Calculated properties

## rhombohedral In₅P₄Sb (R3m, No. 160)
r2SCAN results
remark: without LO-TO splitting
highest zone-center phonon: 326 cm-1